{"formula": "Cu deposition on the (111) face of Cu via thermal ALD half-cycles of Cu(acac)2 and HCHO", "case": "doses: 10 Pa for 2 s then 100 Pa for 10 s, with 5 s purges, acac: acetylacetonate", "xc": "a mean-field microkinetic model on optB88-vdW//rev-vdW-DF2 (worse than guessing on published processes)", "remark": "this model missed its lab check; the precursor already loosens a ligand as it lands; the model has no sink for the precursor's carbon, so any that stays limits growth; no growth of Cu; that may be false, as this functional puts deposition too far uphill", "net per-cycle Cu growth at 100 °C [atoms/nm²]": 0.00}